Simulation summary

Calculations on the reaction AsH3(g) → AsH2* + H* (dissociative adsorption) at the two atoms of one dimer (bare As and bare As) on clean GaAs(001)-β2(2×4) (the dimer is a top one, 2.55 nm² cell) with r2SCAN+rVV10 yield a R(As-As) in the transition-state geometry, new bond of 3.08 Å, a R(H-As) in the transition-state geometry, new bond of 1.53 Å, a R(As-H) in the transition-state geometry, bond broken of 2.55 Å and a lower bound on the size of the imaginary frequency along the reaction coordinate at the TS of 455 cm⁻¹.